Computed values

Calculations on a P dopant on a Se site in ordered ZnS$_{0.75}$Se$_{0.25}$ (space group P6$_3$mc) (1/6 substitution) with PET-MAD-S 1.6 (machine-learned potential) yield a substitution energy of 1.80 eV.
Calculations on the Sn$_2$SbSe$_4$(100) surface (space group Fdd2) (film thickness 3.5 Å) with r2SCAN yield a nearest-neighbor distance averaged over all atoms of 2.642 Å, a film thickness measured between the outermost atomic centers of 2.910 Å and a minimum nearest-neighbour distance of 2.555 Å.
With optB88-vdW, we obtain for ordered Cs$_{0.5}$K$_{0.5}$NaSe (space group P4mm) a directional harmonic mean hole mass ⟨1/m$_h$*⟩⁻¹ of 1.136 m0.
Calculations on the RbSbO$_2$(001) surface (space group C2/c) (film thickness 4.7 Å) with r2SCAN yield an electron affinity (EA) of 1.77 eV.
With HSE06, we obtain for Ge substituting for Bi in ZnBi2O4 (space group C2/m) (1 in 8) a calculated largest eigenvalue gap in the neighborhood of the Fermi level of 1.912 eV, a calculated HOMO-LUMO energy gap ΔE$_{HL}$ of 1.912 eV, a total spin magnetic moment of the cell of 1 Bohr magnetons and a maximum local spin moment of 0.161 Bohr magnetons.
Calculations on Ni$_7$Pt$_4$Fe$_5$ (space group Pmmm) with HSE06 yield a D(E) averaged from about 0.4 eV below to about 0.4 eV above E$_F$ of 0.246 states/eV per atom, an electron spin polarization in an energy window around E$_F$ of -37.51 % and a maximum local spin moment of 3.601 Bohr magnetons.
Calculations on a Co dopant on a Ni site in Sn$_2$NiCu$_2$Ag$_3$ (space group P$\bar{4}$m2) (1/4 substitution) with LDA yield a D(E) averaged from about 0.4 eV below to about 0.4 eV above E$_F$ of 0.417 states/eV per atom.
With PBEsol, we obtain for a Zn dopant on a Cd site in AlCd$_2$AgO$_4$ (space group I$\bar{4}$2m) (1/8 substitution) a substitution energy of -0.82 eV.
Calculations on a slab cut parallel to the (11$\bar{2}$0) plane of Al$_2$AgAu$_2$Sr (ca. 9 Å thick, outermost silver exchanged for lithium) with mBEEF (remark: doubtful) yield a D(E) averaged from about 0.2 eV below to about 0.2 eV above E$_F$ of 0.556 states/eV per atom.
With r2SCAN+SOC, we obtain for a Sb dopant on an As site in a sheet of AsP (1/16 substitution) (remark: doubtful: it includes the strain energy of another functional's geometry) a substitution energy of 0.23 eV.
Calculations on a Sb dopant on a P site in In$_2$Ni$_8$P (space group P4/mmm) (1/4 substitution) with HSE06 yield a D(E) averaged from about 0.4 eV below to about 0.4 eV above E$_F$ of 0.412 states/eV per atom.
With r2SCAN, we obtain for a Pb dopant on an In site in ordered LaIr$_2$In$_{0.5}$Ga$_{1.5}$ (space group P$\bar{4}$m2) (1/4 substitution) a substitution energy of 0.79 eV.
With HISS+SOC, we obtain for a slab cut parallel to the (11$\bar{2}$0) plane of LaSr$_2$Te$_3$ (approx. thickness: 9 Å, orientation: {110} (parent cubic basis)) (remark: doubtful: this k-mesh is coarse for a metal) a work function Φ of 2.69 eV.
With r2SCAN, we obtain for Ru$_5$Si (space group P2/m) a D(E) averaged from about 0.4 eV below to about 0.4 eV above E$_F$ of 1.007 states/eV per atom.
Calculations on a Se dopant on a Te site in ordered InTe$_{0.25}$S$_{0.75}$ (space group Pm) (1/4 substitution) with HSE06 yield a calculated largest eigenvalue gap in the neighborhood of the Fermi level of 1.799 eV and a calculated HOMO-LUMO energy gap ΔE$_{HL}$ of 1.799 eV.
Calculations on TiMn2S6 (space group P-3m1) with r2SCAN+rVV10 yield a cell parameter a of 3.379 Å and a c of 16.91 Å.
With r2SCAN+rVV10, we obtain for a Bi dopant on a Mo site (site 2 of 3) in Mo$_3$S$_5$Se (space group P3m1) (1/12 substitution) a total spin magnetic moment of the cell of 1 Bohr magnetons and a maximum local spin moment of 0.236 Bohr magnetons.
Calculations on the ZnBa$_2$(110) surface (space group I4/mmm) (film thickness 8.6 Å) with r2SCAN yield a nearest-neighbor distance averaged over all atoms of 3.425 Å, a film thickness measured between the outermost atomic centers of 5.823 Å and a minimum nearest-neighbour distance of 3.332 Å.
With optB88-vdW, we obtain for the (110) surface of CoV (space group Pm-3m) (10.1 Å film) a D(E) averaged from about 0.2 eV below to about 0.2 eV above E$_F$ of 1.226 states/eV per atom, an electron spin polarization in an energy window around E$_F$ of 48.42 % and a maximum local spin moment of 1.177 Bohr magnetons.
With r2SCAN+SOC, we obtain for the molybdenum diarsenide(010) surface (space group Cmc2$_1$) (film thickness 11.7 Å) (remark: doubtful: it includes the strain energy of another functional's geometry) a γ$_{surf}$ of 1.04 J m⁻².
With r2SCAN+SOC, we obtain for the SnAg$_2$Pd$_3$(010) surface (space group Cmmm) (film thickness 18.4 Å) a work function Φ of 4.39 eV.
With r2SCAN, we obtain for a neutral Sb vacancy in ordered In$_{0.75}$Al$_{0.25}$P$_{0.5}$Sb$_{0.5}$ (space group Fmm2) (32-atom cell, chemical potentials of the pure elements) a defect formation energy of 2.20 eV.
Calculations on the In$_3$Y$_2$La(110) surface (space group P4/mmm) (film thickness 8.0 Å) with r2SCAN (remark: doubtful: the cells may differ in a second way, such as a distortion that only some of them made, so their differences needn't come from the stated change) yield a γ$_{surf}$ of 0.94 J m⁻².
Calculations on SnZn$_5$Sc$_6$ (space group Cmmm) with HSE06 yield a calculated E$_{gap}$ of 0.00 eV.
With PBEsol, we obtain for a neutral Na vacancy in β2-UNa$_2$F$_6$ (calculated in a cell of 27 atoms) a total spin magnetic moment of the cell of 5 Bohr magnetons and a maximum local spin moment of 1.374 Bohr magnetons.
With r2SCAN+SOC, we obtain for a neutral Ga vacancy (6-fold site) in Pd6Ga8Al (space group R-3) (30-atom cell, from the pure elements) (remark: doubtful: it includes the strain energy of another functional's geometry) a defect formation energy of 1.19 eV.
With r2SCAN, we obtain for an In dopant on a Ca site in cubic pyrochlore calcium pyroniobate (1/8 substitution) a cell parameter a of 10.42 Å, a doped-site bond distance d$_{avg}$, averaged over the 2 nearest neighbours of 2.030 Å and a volume change per atom of -0.345 %.
With HISS, we obtain for the InNaSi$_2$O$_6$ pyroxene(001) surface (film thickness 5.1 Å) a calculated min. direct gap of 3.828 eV.
With PBEsol, we obtain for the PdLaGe$_2$(001) surface (space group Cmcm) (film thickness 6.6 Å) a work function Φ of 3.89 eV.
Calculations on neutral interstitial Ir in Pt$_2$IrY$_3$Mg$_3$ (space group P31m) (calculated in a cell of 27 atoms) with r2SCAN yield a D(E) averaged from about 0.4 eV below to about 0.4 eV above E$_F$ of 0.566 states/eV per atom.
Calculations on the (001) surface of Sr5Se4Te (space group I4/m) (6.3 Å film) with HSEsol yield a calculated min. direct gap of 3.182 eV.
Calculations on Ga$_2$Pd$_5$Ba (space group Immm) with r2SCAN yield an E$_{form}$ of -0.66 eV per atom.